{"formula": "Sn3Ge3Cl16", "sg": "P1, #1", "case": "+3% uniaxial deformation along [100]", "xc": "DFT (LDA)", "electron band mass [m₀]": 1.30}
{"formula": "CBr2Se4", "sg": "Pna2_1, #33", "xc": "r2SCAN+rVV10", "remark": "doubtful: it includes the strain energy of another functional's geometry", "E_form [eV atom⁻¹]": 0.1}
{"formula": "Cd2HgZnSe4", "sg": "Amm2", "xc": "OFR2", "calculated VBM–CBM gap [eV]": 0.3}
{"formula": "Al2Ti2O7", "sg": "C2/c, #15", "xc": "DFT-PBEsol", "electron band mass [m₀]": 2.43}
{"formula": "LaInSe2", "sg": "Pm", "xc": "DFT-PBEsol", "mean bond length between the In site and its 3 nearest neighbours [angstrom]": 2.891}
{"formula": "C18H8N4O2", "sg": "C2/m, #12", "case": "P = 0.5 GPa", "xc": "SG4", "calculated VBM–CBM gap [eV]": 1.3}
{"formula": "CdSbP", "sg": "R3m, #160", "xc": "vdW-DF-C09", "density of electronic states g(E) within roughly 0.2 eV on either side of the Fermi level [states/eV per atom]": 0.370, "avg. Fermi velocity vF [10⁵ m/s]": 8.529}
{"formula": "KZnCoH6", "sg": "P312", "case": "at 5 GPa", "xc": "SCAN0", "calculated lowest direct band-gap energy E_dir [eV]": 5.537}
{"formula": "NaICl2", "sg": "P6_3/mmc, #194", "xc": "SOGGA11", "electron band mass [m₀]": 0.79}
{"formula": "MgCd3Zn2O6", "sg": "Cm, #8", "xc": "MACE-MPA-0 (machine-learned potential)", "lowest zone-centre optic mode frequency (negative when imaginary) [cm^-1]": 45.86}
{"formula": "Cu4In3Bi", "sg": "Cm, #8", "xc": "DFT-HSE06", "calculated VBM–CBM gap [eV]": 0.0}
{"formula": "trirutile copper(II) tantalate", "xc": "PBEsol+SOC", "magnetic moment [μ_B/atom]": 0.1}